reaction AlCpCl* → AlCl* + (Cp)* on Al-terminated D023-ZrAl3(110) by optB88-vdW//rev-vdW-DF2 (remark: the same calculation in rev-vdW-DF2 missed its lab check) → forward barrier Ea,fwd, referenced to the adsorbed reactant 0.34 eV
the reaction HfH(cyclo[CCHCHCHCH])(NH)Cl* → HfH(cyclo[CCHCHCHCH])(NH)* + Cl* on Hf/N-terminated HfN(100) by r2SCAN+rVV10//rev-vdW-DF2 (remark: the same calculation in rev-vdW-DF2 missed its lab check) → forward barrier Ea,fwd, referenced to the adsorbed reactant 0.32 eV
dissociation of adsorbed SiH2Cl2 to adsorbed SiHCl2 and H on Sc/Si-terminated ScSi(010) (unit cell with c < a < b) by rev-vdW-DF2 (remark: this method missed its lab check; a much lower path may exist; it probably has a faster way to split; DFT didn't follow the whole path; a reactant or product has no intact minimum) → forward barrier Ea,fwd, referenced to the adsorbed reactant 1.63 eV, energy of the activated complex relative to the reactant in the gas phase -0.70 eV
HCOOH* → HCO* + OH* elementary step on iridium (111) with 1.9 acac ligands per square nanometre, 1.61 nm² cell, acac: acetylacetonate by r2SCAN+rVV10//rev-vdW-DF2 (remark: the same calculation in rev-vdW-DF2 missed its lab check on clean surfaces' barriers) → forward barrier Ea,fwd, referenced to the adsorbed reactant 0.24 eV, ETS − E(separately adsorbed products) 0.39 eV
reaction Ru(EtCp)(dmpd)* → Ru(CH3C(CH2)CHC(CH2)CH2)(EtCp)* + H* on Ru(10-15) precovered with 5.9 O per nm², 1.69 nm² cell, dmpd: 2,4-dimethylpentadienyl by r2SCAN+rVV10//rev-vdW-DF2 (remark: the same calculation in rev-vdW-DF2 missed its lab check on clean surfaces' barriers; the layer rearranges into a higher form than its reference, and a lower one may exist; the search may have missed a lower arrangement of the layer) → forward barrier Ea,fwd, referenced to the adsorbed reactant 1.05 eV, energy of the activated complex relative to the reactant in the gas phase -2.42 eV
MoO2(acac)2* → MoO(acac)2* + O* on the Mo(110) surface carrying 14.3 adsorbed Zn per nm², 1.75 nm² cell, acac: acetylacetonate by r2SCAN+rVV10//rev-vdW-DF2 (remark: the same calculation in rev-vdW-DF2 missed its lab check on clean surfaces' barriers) → forward barrier Ea,fwd, referenced to the adsorbed reactant 1.36 eV, energy of the activated complex relative to the reactant in the gas phase -1.02 eV
splitting of adsorbed SiHF into adsorbed SiF and one hydrogen adatom on the silicon-terminated (210) face of HfSi (axis lengths b < c < a) by RPBE//rev-vdW-DF2 → forward barrier Ea,fwd, referenced to the adsorbed reactant 0.49 eV
the reaction RhCl(PF3)2* → Rh(PF3)2* + Cl* on Rh(211) precovered with 7.9 CH3 per nm², 1.78 nm² cell by RPBE//rev-vdW-DF2 (remark: the layer rearranges into a higher form than its reference, and a lower one may exist; a pose with a barely broken bond is lower; an adsorbed state may be short-lived; the barrier may be too high, as the path starts above the reactants' lowest state; the saddle has no imaginary mode on a rigid slab; the search may have missed a lower arrangement of the layer; the reactant is unbound in this method, so this means little) → forward barrier Ea,fwd, referenced to the adsorbed reactant 0.57 eV